DFT results

According to HSE06, Ag3Pt2La (P6/mmm, #191) has a mean density of states in a window of roughly ±0.4 eV centred on EF of 0.290 states/eV per atom.